First-principles data

With rev-vdW-DF2, we obtain for the CH2C adsorbate on Rh(111) (remark: this method missed its lab check) a reaction energy of formation from gaseous CH4 and gaseous H2 of 1.59 eV. Calculations on the neutral Nb vacancy (V_Nb) in NbC [#225] with RPBE on r²SCAN geometries (remark: not checked against measurements; the ideal crystal is unstable in this method) yield a formation energy referenced to bulk Nb of 4.22 eV. With HISS, we obtain for a single F-for-O substitution in an amorphous oxide with cation composition In:Ga:Zn = 3:2:1 (O site, original bond lengths Ga–O 1.87 Å, Zn–O 2.04 and 2.09 Å, In–O 2.10 Å, E_F at the CBM, referenced to ½F2 and ½O2) (remark: a learned potential made the glass; not checked against measurements; one site in one model) a ΔE_f (charge +1) of -0.15 eV and a ΔE_f (charge -1) of 1.18 eV. Calculations on SiH2SiH2 on the Si/Ti-terminated C54 TiSi2(131) surface (a < b < c setting) with r²SCAN+rVV10//rev-vdW-DF2 (remark: the same calculation in rev-vdW-DF2 missed its lab check; some starts fell apart, so it may be short-lived) yield a reaction energy of formation from gaseous SiH4 and gaseous H2 of -1.70 eV. With DFT-r2SCAN, we obtain for interstitial O2 in a-InGaZnO4 (cooling rate 3 K/ps) (next to a void, where at charge 0 it settles as triplet-state O2, both O atoms lacking metal bonds, Fermi level at the bottom of the conduction band, O2 gas as the reference state) (remark: a learned potential made the glass; not checked against measurements, and a related check on crystals missed; without dispersion; one site in one model) a ΔE_f (charge 0) of 0.79 eV, a ΔE_f (charge -1) of 0.52 eV and a ΔE_f (charge -2) of 0.00 eV. Calculations on cyclo-CH2CH2CHCHCH adsorbed on the Al/Co-terminated CoAl(110) surface with RPBE//rev-vdW-DF2 (remark: the same calculation in rev-vdW-DF2 missed its lab check) yield a reaction energy of formation from gaseous CH4 and gaseous H2 of 5.73 eV. Calculations on COOH on Si-terminated tetragonal MoSi2(112) with RPBE//rev-vdW-DF2 (remark: the same calculation in rev-vdW-DF2 missed its lab check) yield a formation energy w.r.t. H2O(g) + CH4(g) + H2(g) of 2.26 eV. Calculations on interstitial O in amorphous In-Ga-Zn oxide (In:Ga:Zn = 2:1:2) (at a site where it rests at charge 0 as a peroxide ion, with O bonded to Ga at 1.93 Å, In at 2.32 Å, In at 2.50 Å, and O bonded to Ga at 1.99 Å, Zn at 2.05 Å, Fermi level at the conduction band minimum, against ½O2) with DFT-HSE06 (remark: a learned potential made the glass; not checked against measurements, and a related check on crystals missed; a single hole may be bound too weakly; one site in one model; includes a lasting rearrangement of the glass) yield a ΔE_f (charge -1) of 0.67 eV. With rev-vdW-DF2, we obtain for Mo(NH)(PF3)3 adsorbed on the Mo/N-terminated (001) surface of β-Mo2N (remark: this method missed its lab check; some starts fell apart, so it may be short-lived) an E_f [Mo(s)/HF(g)/PH3(g)/NH3(g)/H2(g) references] of -8.03 eV. Calculations on the CC(C)O adsorbate on Mo(321) with RPBE//rev-vdW-DF2 (remark: the same calculation in rev-vdW-DF2 missed its lab check) yield a formation energy w.r.t. CH4(g) + H2O(g) + H2(g) of 4.14 eV. Calculations on SiH2Cl adsorbed on Si-terminated tetragonal WSi2(112) with r²SCAN+rVV10//rev-vdW-DF2 (remark: the same calculation in rev-vdW-DF2 missed its lab check) yield a formation energy w.r.t. SiH4(g) + HCl(g) + H2(g) of -1.80 eV. With DD-PBE0, we obtain for N on O's site in amorphous In-Ga-Zn oxide (In:Ga:Zn = 1:4:1) (at an O site originally bonded to Zn at 1.96 Å, Zn at 1.98 Å, Ga at 2.02 Å, In at 2.17 Å, Fermi level at the conduction band minimum, against ½N2 and ½O2) (remark: a learned potential made the glass; not checked against measurements, and a related check on crystals missed; one site in one model; includes a lasting rearrangement of the glass) a ΔE_f (charge +1) of 6.05 eV. Calculations on a molecule of O2 occupying an interstice of the amorphous In2O3 network (next to a void, where at charge 0 it settles as triplet-state O2, both O atoms lacking metal bonds, Fermi level at the bottom of the conduction band, O2 gas as the reference state) with DFT-r2SCAN (remark: a learned potential made the glass; not checked against measurements, and a related check on crystals missed; without dispersion; one site in one model) yield a ΔE_f (charge 0) of 0.85 eV, a ΔE_f (charge -1) of 0.38 eV and a ΔE_f (charge -2) of 0.20 eV. With rev-vdW-DF2, we obtain for Sc(cyclo[CCHCHCHCH])Cp adsorbed on Al/Sc-terminated Al3Sc(111) (remark: this method missed its lab check) a formation energy with Sc(s), CH4(g) and H2(g) as reference states of 8.00 eV. Calculations on CH2C(CH)O adsorbed on Cu(111) with r²SCAN+rVV10//rev-vdW-DF2 (remark: the same calculation in rev-vdW-DF2 missed its lab check) yield a formation energy w.r.t. CH4(g) + H2O(g) + H2(g) of 4.93 eV. Calculations on Cl_O in amorphous In-Ga oxide (In:Ga = 2:1) (for E_F at the conduction band minimum and ½Cl2 and ½O2 reservoirs, at the oxygen site formerly bound to gallium at 1.86 and 1.94 Å and indium at 2.26 Å) with DFT-r2SCAN (remark: a learned potential made the glass; not checked against measurements; one site in one model) yield a ΔE_f (charge +1) of 1.35 eV. Calculations on interstitial O in amorphous Ga2O3 (at a site where it rests at charge 0 as a peroxide ion, with O bonded to Ga at 1.89 Å, Ga at 2.02 Å, and O bonded to Ga at 1.88 Å, Ga at 2.05 Å, Fermi level at the conduction band minimum, against ½O2) with DD-PBE0 (remark: a learned potential made the glass; not checked against measurements, and a related check on crystals missed; one site in one model) yield a ΔE_f (charge 0) of 1.51 eV and a ΔE_f (charge -2) of -3.04 eV. Calculations on CH3CH2CH2 adsorbed on Al/Rh-terminated RhAl(110) with r²SCAN+rVV10//rev-vdW-DF2 (remark: the same calculation in rev-vdW-DF2 missed its lab check) yield a reaction energy of formation from gaseous CH4 and gaseous H2 of 1.89 eV. Calculations on Ni(CH3CH(CH3)NCHCHNC(CH3)CH3)(iPr-dad) adsorbed on Al/Ni-terminated NiAl(110) (iPr-dad: 1,4-diisopropyl-1,4-diazabutadiene) with RPBE//rev-vdW-DF2 (remark: the same calculation in rev-vdW-DF2 missed its lab check) yield a reaction energy to form it from solid nickel and gaseous CH4, NH3 and H2 of 20.88 eV. Calculations on O vacancy close to the Si(001)/Al2O3 interface (4.3 Å into the amorphous Al2O3 from interface 1, the upper (001) face of Si against Al2O3, at a site bonded to 3 Al, Fermi level at the VBM of Si, against O2 molecules) with DFT-HSE06 (remark: one site in one model; includes a wider rearrangement of the stack; an unsure charge correction; not checked against measurements) yield a ΔE_f, charge state +1 of 5.52 eV. With DD-PBE0, we obtain for an interstitial N2 molecule in amorphous In-Ga-Zn oxide (In:Ga:Zn = 1:1:4) (at a site beside a void where it rests at charge 0 as an N2 molecule, with N bonded to Zn at 2.44 Å, and N bonded to no metal, Fermi level at the conduction band minimum, against N2 gas) (remark: a learned potential made the glass; not checked against measurements; without dispersion; one site in one model) a ΔE_f (charge 0) of 1.70 eV. With DFT-r2SCAN, we obtain for one added water molecule (whole or as two hydroxyls) in amorphous In-Ga oxide (In:Ga = 3:1) (at a site beside a void where it rests at charge 0 as two hydroxyls, with O bonded to Ga at 1.95 Å, In at 2.14 Å, In at 2.30 Å, and O bonded to Ga at 1.88 Å, In at 2.24 Å, Fermi level at the conduction band minimum, against water vapour) (remark: a learned potential made the glass; not checked against measurements, and a related check on crystals missed; without dispersion; one site in one model; includes a lasting rearrangement of the glass) a ΔE_f (charge 0) of -0.88 eV. With HISS, we obtain for interstitial molecular O2 in amorphous indium gallium oxide (In:Ga = 1:5) (next to a void, where at charge 0 it settles as triplet-state O2, both O atoms lacking metal bonds, Fermi level at the bottom of the conduction band, O2 gas as the reference state) (remark: a learned potential made the glass; not checked against measurements, and a related check on crystals missed; without dispersion; one site in one model) a ΔE_f (charge 0) of 1.16 eV. With optB88-vdW//rev-vdW-DF2, we obtain for the CHCHCHCHCCHO adsorbate on Ir(211) (remark: the same calculation in rev-vdW-DF2 missed its lab check) a formation energy w.r.t. CH4(g) + H2O(g) + H2(g) of 4.81 eV. With optB88-vdW//rev-vdW-DF2, we obtain for c-C(CH2CH3)(O)CCCHCH/Ru(10-15) (remark: the same calculation in rev-vdW-DF2 missed its lab check) a formation energy w.r.t. CH4(g) + H2O(g) + H2(g) of 5.97 eV. Calculations on cyclo[CCCHCHCHCHCHCH]* on Si-terminated IrSi(011) (lattice axes b < a < c) with RPBE//rev-vdW-DF2 (remark: the same calculation in rev-vdW-DF2 missed its lab check) yield a reaction energy of formation from gaseous CH4 and gaseous H2 of 12.30 eV. Calculations on a peroxide defect (q = +2) formed by hole self-trapping in amorphous In-Ga oxide with In:Ga = 1:1 (on atoms within a few Å of an O site at the top of the valence band, originally bonded to In at 2.00 Å, In at 2.04 Å, Fermi level at the conduction band minimum, against the perfect film) with HSE06 (relaxed in HSE06) (remark: a learned potential made the glass; not checked against measurements, and a related check on crystals missed; one site in one model; includes a lasting rearrangement of the glass) yield a ΔE_f (charge +2) of 3.08 eV. Calculations on V_O defect in the interface region of a-HfO2 on a-InGaZnO4 (0.7 Å from interface 1 in a-InGaZnO4, coordinated by 1 Hf, 1 In and 1 Zn, E_F at the a-InGaZnO4 VBM, chemical potential referenced to O2 molecules) with HISS (remark: one site in one model; not checked against measurements) yield a ΔE_f, charge state 0 of 4.38 eV. Calculations on Al(N(CH3)2)(Me-amd) adsorbed on Al-terminated RuAl(100) (Me-amd: N,N'-dimethylacetamidinate) with optB88-vdW//rev-vdW-DF2 (remark: the same calculation in rev-vdW-DF2 missed its lab check) yield a reaction energy to form it from solid aluminum and gaseous CH4, NH3 and H2 of 3.06 eV. With r²SCAN+rVV10//rev-vdW-DF2, we obtain for the CH3NH adsorbate on Co(0001) (remark: the same calculation in rev-vdW-DF2 missed its lab check) a formation energy w.r.t. CH4(g) + NH3(g) + H2(g) of 0.48 eV. Calculations on interstitial H near the interface of nitrided SiO2 on 4H-SiC(11-20) (3.8 Å into the amorphous SiO2 from interface 2, bonded to 1 N at charge +1, bonded to 1 Si at charge -1, Fermi level at the VBM of 4H-SiC, against H2 molecules) with DFT-HSE06 (remark: one site in one model; not checked against measurements) yield a ΔE_f, charge state 0 of 2.39 eV and a ΔE_f, charge state -1 of 3.57 eV. With HISS, we obtain for N on O's site in amorphous In-Ga-Zn oxide (In:Ga:Zn = 5:1:3) (at an O site originally bonded to Ga at 1.88 Å, In at 2.16 Å, In at 2.18 Å, In at 2.23 Å, Fermi level at the conduction band minimum, against ½N2 and ½O2) (remark: a learned potential made the glass; not checked against measurements, and a related check on crystals missed; a single hole may be bound too weakly; one site in one model) a ΔE_f (charge 0) of 5.30 eV.